With r2SCAN meta-GGA, we obtain for a N dopant on an O site (N_O) (site 4 of 5) in orthorhombic NaNb3O8 (space group Pmmn) (1 in 32) a unit-cell edge length a of 3.794 angstrom, a length of lattice vector b of 8.813 angstrom, a cell length c of 10.23 angstrom, a ⟨d_NN⟩ (dopant site, 2-fold coordination) of 2.061 angstrom and a change in average atomic volume of 0.294 %.
Calculations on hexagonal Co2Pd(10-10) surface (space group P-62m) (11.7 Å film) with HSE06 hybrid DFT yield a computed bandgap energy of 0.00 eV.
Calculations on monoclinic CsMgInAs2 (space group C2/m) with DFT (PBEsol) yield an electron effective mass of 0.15 m_0.
Calculations on a Bi dopant on a Sn site (Bi_Sn) in cubic Sn6SiO8 (space group F-43m) (16.7% Bi) with WC (remark: doubtful) yield a total magnetization of the cell of 0.250 μ_B and a max. atomic spin moment m_s of 0.021 μ_B.
With WC, we obtain for a S dopant on an O site (S_O) (2-fold site) in orthorhombic CdPtRh2O6 (space group Cmmm) (1 in 24) a density of electronic states g(E) within roughly 0.4 eV on either side of the Fermi level of 0.605 states/eV per atom.
Calculations on a neutral Cs monovacancy (V_Cs) (12-fold site) in monoclinic Cs2CO3 (space group P21/c) (24-atom cell) with DFT (PBEsol) yield an avg. 1NN radial relaxation around the defect (+ outward, − inward) of 0.165 angstrom and a maximum atomic displacement in the host lattice of 1.131 angstrom.
Calculations on the (100) surface of CdZn4Te5 (space group I-4) (19.4 Å film) with r2SCAN meta-GGA yield a valence band maximum below the vacuum level of 5.49 eV.
Calculations on a Co dopant on a Pd site (Co_Pd) in tetragonal MgScPd4Ga2 (space group P4/mmm) (1 in 16) with r2SCAN meta-GGA yield a unit-cell edge length a of 4.455 angstrom, a cell length c of 6.173 angstrom, a ⟨d_NN⟩ (dopant site, 14-fold coordination) of 2.866 angstrom and a change in average atomic volume of -0.727 %.
With DFT-LDA, we obtain for tetragonal Zr2TaSi2 (space group P4/mbm) a formation energy per atom of -0.91 eV atom⁻¹.
With HSE06 hybrid DFT, we obtain for a neutral Ta-on-Cu antisite defect (Ta_Cu) in tetragonal TaIr2Cu (space group I4/mmm) (32-atom cell) a density of electronic states g(E) within roughly 0.4 eV on either side of the Fermi level of 0.317 states/eV per atom.
Calculations on trigonal ordered TaPtSe2.5Te1.5 (space group P3m1) with SCAN+rVV10 yield a density of electronic states g(E) within roughly 0.4 eV on either side of the Fermi level of 0.377 states/eV per atom.
With MACE-MPA-0 (machine-learned potential), we obtain for an As dopant on a P site (As_P) in triclinic Y6SbP2Se3 (space group P-1) (1 in 6) a ΔE_sub of 0.27 eV.
With r2SCAN+rVV10, we obtain for orthorhombic TiMnSb(100) surface (space group Pnma) (13.4 Å film) (remark: doubtful) an E_surf of 1.51 J/m2.
Calculations on triclinic Pd2CoNiSb8 (space group P-1) with GAM yield a computed bandgap energy of 0.00 eV.
With DFT-LDA, we obtain for tetragonal MoRh2Zn(110) surface (space group P4/mmm) (5.9 Å film) a density of electronic states g(E) within roughly 0.2 eV on either side of the Fermi level of 1.093 states/eV per atom.
Calculations on a neutral S monovacancy (V_S) (next to 2 Co and 2 Cu) in rhombohedral Co3Cu3S8 (space group R-3m) (28-atom cell) with DFT-LDA yield a density of electronic states g(E) within roughly 0.4 eV on either side of the Fermi level of 0.597 states/eV per atom.
With HSE06 hybrid DFT, we obtain for the (11-20) surface of CsSrBiBr6 (space group P312) (15.3 Å film) (remark: doubtful: it includes the strain energy of another functional's geometry) an E_surf of 0.17 J/m2.
With HSE12s, we obtain for cubic TiVRuSn(110) surface (space group F-43m) (11.1 Å film) a computed bandgap energy of 0.00 eV.
Calculations on a neutral U monovacancy (V_U) in monoclinic Cs2U2O7 (space group C2/m) (33-atom cell, from the pure elements) with r2SCAN meta-GGA (remark: doubtful: it includes the strain energy of another functional's geometry) yield a ΔE_f of 15.89 eV.
With r2SCAN meta-GGA, we obtain for a Pb dopant on a Ti site (Pb_Ti) (site 2 of 2) in tetragonal ordered Hf0.25Zr0.25Ti0.5N (space group P4mm) (1 in 8) a ΔE_sub of 7.62 eV.
Calculations on a sheet of WSTe (space group Pm) (1 layer) with r2SCAN+D3(BJ) yield an electron effective mass of 0.38 m_0.
With DFT-LDA, we obtain for a nanosheet of ordered In0.5Al0.125Ga0.375S0.75Se0.25 (remark: doubtful: it includes the strain energy of another functional's geometry) a formation energy per atom of -0.61 eV atom⁻¹.
Calculations on a Zn dopant on an Al site (Zn_Al) in trigonal LuAuAl (space group P31m) (1 in 9) with PET-OMat-S (machine-learned potential) yield a ΔE_sub of 0.33 eV.
Calculations on orthorhombic BaCaSi(010) surface (space group Pnma) (5.0 Å film) with DFT (PBEsol) (remark: doubtful: the pseudopotential, basis or grid may have caused an error) yield a computed direct band gap of 0.471 eV.
With HISS, we obtain for cubic Fr2LaAgBr6 (space group Fm-3m) a computed largest energy gap near the Fermi level of 5.081 eV and a computed E_LUMO − E_HOMO of 5.081 eV.
Calculations on the (10-11) surface of Mo3N2 (space group R-3m) (9.8 Å film) with r2SCAN+rVV10 yield a density of electronic states g(E) within roughly 0.2 eV on either side of the Fermi level of 0.572 states/eV per atom.
With HSE06 hybrid DFT, we obtain for orthorhombic Na2PdS2 (space group Cmc21) a computed largest energy gap near the Fermi level of 2.047 eV and a computed E_LUMO − E_HOMO of 2.047 eV.
With HSE06 hybrid DFT, we obtain for a (110) film of Hf2RhZn (about 9 Å thick, with Au for the outermost Rh) a computed bandgap energy of 0.00 eV.
With mBEEF, we obtain for rhombohedral CaLaPTe(11-20) surface (space group R3m) (6.5 Å film) a valence band maximum below the vacuum level of 4.00 eV.
With SCAN+rVV10, we obtain for a neutral In monovacancy (V_In) in rhombohedral Mn2Pd4InSn (space group R-3m) (32-atom cell, from the pure elements) (remark: doubtful: it includes the strain energy of another functional's geometry) a ΔE_f of 2.45 eV.
With r2SCAN meta-GGA, we obtain for a Sn dopant on a Ti site (Sn_Ti) (site 2 of 2) in rhombohedral Zr2Ti4NbN7 (space group R-3m) (8.33% Sn) a unit-cell edge length a of 3.105 angstrom, a cell length c of 53.14 angstrom, a ⟨d_NN⟩ (dopant site, 6-fold coordination) of 2.169 angstrom and a change in average atomic volume of 1.610 %.
With HSE06 hybrid DFT, we obtain for Ag substituting for Mg (next to 4 Mg and 12 Zn) in Mg3IrZn8 (space group P3m1) (1 in 9) a density of electronic states g(E) within roughly 0.4 eV on either side of the Fermi level of 0.208 states/eV per atom.